Calculated properties

[LAK on r²SCAN geometries] a-InGaO (In:Ga = 1:2), Ga atom (bonded to 4 O; to 5 O without the defect; 2.79 Å from the defect) at an O vacancy (charge 0; the missing O was bonded to 1 In and 2 Ga; nearest metals In at 1.7 Å, Ga at 1.8 Å, Ga at 2.8 Å, Ga at 3.1 Å and In at 3.3 Å) (remark: such values missed their lab check; a learned potential made the glass; includes a lasting rearrangement of the glass): ⁷¹Ga quadrupole coupling constant (C_Q) = -32.2 MHz